| Crystal | System | Functional | Remark | Result |
|---|---|---|---|---|
| clean bixbyite Y2O3(111) surface | Si atom (in C3H9Si; bonded to 3 C, and to O of the surface) of reacted SiMe3Cl (split into C3H9Si (on O and Y) and Cl (on Y)), adsorbed at an areal density of 0.52/nm² | HSE06 ΔSCF on r2SCAN+rVV10 geometries | not checked against measurements; other products may be lower | Si 2p3/2 binding energy shift relative to Si bonded to 3 C and one Cl in gas-phase SiMe3Cl -1.21 eV |
| clean α-Al2O3(0001) | Si atom (bonded to 2 F, and to O of the surface) of intact adsorbed SiF2, adsorbed at an areal density of 0.73/nm² | PBEsol ΔSCF on r2SCAN+rVV10 geometries | not checked against measurements; partly dissociated, with a bond stretched by over 18%; at best metastable, as a reacted form is lower | XPS chemical shift of Si 2p3/2 vs. Si bonded to 2 F in SiF2(g) -2.82 eV |
| structurally distorted (100)-oriented cubic TaN with a bare surface | Si atom (bonded to 3 H and N, and to N of the surface) of intact adsorbed trisilylamine, adsorbed at an areal density of 0.65/nm² | PBEsol ΔSCF on r2SCAN+rVV10 geometries | not checked against measurements; the thin slab distorts; the surface is metastable, as it has a lower form; the slab is probably too thin, so it may be 0.4 eV off; at best metastable, as a reacted form is lower; a bond of the surface opens | Si 2p3/2 CLS (reference: Si bonded to 3 H and N in SiH3(NSi2H6) gas, WF of the adsorbate-free surface added) -1.86 eV |
| clean Al(111) | Si atom (bonded to 2 H and 2 I, and to Al of the surface) of intact adsorbed SiH2I2, adsorbed at an areal density of 0.91/nm² | RPBE ΔSCF on r2SCAN+rVV10 geometries | not checked against measurements | Si 2p3/2 CLS (reference: Si bonded to 2 H and 2 I in SiH2I2 gas, adsorbate-free surface WF added) -3.89 eV |